First-principles data

Task: estimate the ωB97M-V/C-PCM//B3LYP-D4 result for the wet-etch step in which H3PO4 and H3O⁺ in water jointly break the Si-O bond of the SiO2 cluster model Si(OSiH3)2(OH)-OSiH3 (extra explicit H2O: 3, etchant: 1 mol/L, preassociated, mechanism: associative) (remark: this method missed its lab check).
Answer: Gibbs energy barrier at 25 °C (largest rise from the reactants or any minimum reached first) 76.3 kJ/mol and log10 of the Eyring rate per bond in s⁻¹ (25 °C, 1 mol/L of preassociated etchant) -0.6

Task: estimate the DD-PBE0 on HSE06 geometries result for the Ge_Si–O_i complex in low quartz (SiO2) (charge +2, spin 1, about C1 symmetry, nucleus: O with 1 O at 1.22 Å and 1 Si at 1.93 Å, 1.22 Å from the atom with the most spin).
Answer: isotropic ¹⁷O hyperfine coupling a -53.3 MHz, axial ¹⁷O hyperfine coupling b (A∥ = a + 2b) 34.6 MHz, quadrupole coupling eQVzz/h of ¹⁷O -10.3 MHz and net spin on the atom (in its Voronoi cell) 0.711 electrons

Task: estimate the one-shot HSE06 on r2SCAN+rVV10 orbitals and geometries result for a free-standing (101) film of 8 cation layers cut from polar orthorhombic (Pca21) HfO2 (polar axis c, with 2 H2O taken up on each face and 1 × (H⁺ taken off on the positive face and H⁺ added on the negative face) per 36 Å² cell) (remark: not checked against measurements; sensitive to the arrangement of H; the k-mesh can miss a band edge).
Answer: electron affinity (from the bulk band edge, polarization's positive face) 1.54 eV and electron affinity (from the bulk band edge, polarization's negative face) 0.08 eV

Q: What does r2SCAN+rVV10 give for the reaction N-H* + HfCp(NMe2)3 → N-Hf(C5H5)(NMe2)2* + HNMe2 (HfCp(NMe2)3 = (cyclopentadienyl)tris(dimethylamido)hafnium) at a full inhibitor layer of 1,2,4-triazole (bound by triazole + NH2* → C2H2N3* + NH3; 3.4 per nm²) on amorphous Si3N4 film surface with NH2 and NH site densities of 4.3 and 4.3 nm⁻², respectively (in-plane cell area 1.16 nm²) (remark: an unconfirmed saddle; one patch of a glass that a learned potential made; the slab has a lower form)?
A: The Bader charge of the reacting H atom at the transition state is 0.51 e and the Bader charge of the reacting Hf atom at the transition state is 2.35 e.

Task: estimate the PBEsol on r2SCAN+rVV10 geometries result for a slab model of the tetragonal ZrO2 (100) surface (P42/nmc, free-standing, 8 cation layers) (planes indexed using lattice constants 3.6, 3.6, 5.2 Å, after adsorption of 3 HF on each face of the 37 Å² cell) (remark: not checked against measurements; it may have no barrier to the lower form; rough, as the bare film leaves this phase; only metastable).
Answer: energy change from the bare film (per HF taken up, negative if favorable) -1.554 eV

Q: What does DFT-r2SCAN give for an In atom (neighbours O at 2.13, 2.14, 2.15 and 2.33 Å; nearest metal Ga at 3.05 Å; 3.02 Å from the defect) with the most spin in its sphere at an O vacancy holding two H (charge +1; as one H on metal and a hydroxyl; the missing O was bonded to 1 In, 1 Ga and 1 Zn; nearest metals Ga at 1.7 Å, Zn at 2.0 Å, Zn at 2.9 Å, In at 3.0 Å and In at 3.6 Å) in a-InGaZnO4 (low density, 5.24 g/cc) (remark: not checked against measurements; a learned potential made the glass; this method's Ga and In couplings were 30 to 70% too small in two measured radicals; the isotropic part lacks core polarization)?
A: The isotropic ¹¹⁵In hyperfine coupling is 4947 MHz, the principal ¹¹⁵In hyperfine value (smallest in size) is 4885 MHz, the principal ¹¹⁵In hyperfine value (middle in size) is 4889 MHz and the principal ¹¹⁵In hyperfine value (largest in size) is 5067 MHz.

Q: What does B2GP-PLYP-D3(BJ)//ωB97X-D3(BJ) give for the gas-phase ion-pair formation e⁻ + TiFCl3 → TiFCl2⁺ + Cl⁻ + e⁻ (remark: not checked against measurements)?
A: The thermochemical threshold energy at 0 K is 9.46 eV.

Q: What does rev-vdW-DF2 give for the reaction Ir(cyclo[C(CHCH3)CHCHCHCH])(cod)* → Ir(cod)* + cyclo[C(CHCH3)CHCHCHCH]* on Al/Ir-terminated IrAl(110) (cod: 1,5-cyclooctadiene) (remark: this method puts whole depositions too far uphill)?
A: The reaction energy (each species adsorbed separately) is -0.98 eV.

Q: What does PBE0-D3(BJ) give for the gas-phase reaction GaEt3 + H2S → GaEt2(SH) + C2H6 (remark: not checked against measurements; the barrier from the reactants' complex may be much higher)?
A: The activation enthalpy at 298 K (one step, from separated reactants) is 21.6 kJ/mol and the activation entropy at 298 K and 1 bar (one step, from separated reactants) is -153 J/(mol K).

Task: estimate the DFT-HSE06 result for the O_F–H_i complex in cubic CaF2 (global-minimum configuration found for each charge state) (remark: the pair may not be bound; not checked against measurements).
Answer: slope of the formation energy with tensile biaxial strain in the (001) plane (charge +2, Fermi level at the valence band top, minimum over orientations) -157 meV/%, slope of the formation energy with tensile biaxial strain in the (001) plane (charge +2, Fermi level at the valence band top, maximum over orientations) -120 meV/%, slope of the formation energy with tensile strain under uniaxial stress along [110] (charge +2, Fermi level at the valence band top, minimum over orientations) -58 meV/% and slope of the formation energy with tensile strain under uniaxial stress along [110] (charge +2, Fermi level at the valence band top, maximum over orientations) -23 meV/%

Task: estimate the r2SCAN+rVV10 result for layered hexagonal (held flat) AlN with Lu on 8.33% of the cation sites (clamped to the wurtzite phase's (0001) plane at -2% biaxial strain, one quasi-random Al44Lu4N48 cell) (remark: not checked against measurements).
Answer: energy relative to the wurtzite film 568.1 meV per formula unit

Task: estimate the r2SCAN+rVV10 result for a short-circuited metal-ferroelectric-metal capacitor with (001)-oriented Pca21 Hf0.5Zr0.5O2 and RuAl(110) electrodes (8 cation planes thick, ordered alloy, CsCl-type RuAl strained to fit the film, abrupt single-domain model, polarization counted from cubic fluorite, at the interface that the polarization points away from) (remark: not checked against measurements).
Answer: areal density of contacts from the film's Zr to the electrode's Ru 6.3 per nm², shortest length of contacts from the film's Zr to the electrode's Ru 2.71 Å, mean length of contacts from the film's Zr to the electrode's Ru 3.26 Å, areal density of contacts from the film's Hf to the electrode's Ru 6.3 per nm², shortest length of contacts from the film's Hf to the electrode's Ru 2.76 Å and mean length of contacts from the film's Hf to the electrode's Ru 3.32 Å

Q: What does rev-vdW-DF2//r2SCAN+rVV10 give for the reaction SnCl2(g) + H* → SnHCl2* (insertion in a surface bond) at a surface Ge atom next to Ge on H-saturated Si(001)-(2×1) surface (A_cell = 2.36 nm²) (remark: not checked against measurements)?
A: The adsorption energy before reaction (negative if bound) is -0.63 eV and the reaction energy (from the separated reactants to the product) is -0.45 eV.

Task: estimate the rev-vdW-DF2 result for cyclo[CH2CH2CH2CH2CH2CH2] adsorbed on N/Ti-terminated TiN(100).
Answer: zero-point energy change on adsorption -0.01 eV, net Bader charge on the adsorbate -0.05 e, work function change on adsorption (one adsorbate per 1.07 nm²) -0.24 eV and highest harmonic wavenumber of the adsorbate 2965 cm-1

Task: estimate the optB88-vdW//rev-vdW-DF2 result for CCO(ads) → C2(ads) + O(ads) on the Co(0001) surface (remark: the same calculation in rev-vdW-DF2 missed its lab check).
Answer: activation barrier from the adsorbed reactant 1.98 eV

Q: What does r2SCAN+rVV10 give for one Cu adatom on the W(110) surface biaxially compressed by 1.5%?
A: The distance to the nearest W atom (at its lowest site) is 2.50 Å, the height above the clean surface's outermost atom (at its lowest site) is 1.92 Å, the Bader charge (at its lowest site) is -0.21 e and the magnitude of its Hirshfeld spin moment (at its lowest site) is 0.00 μB.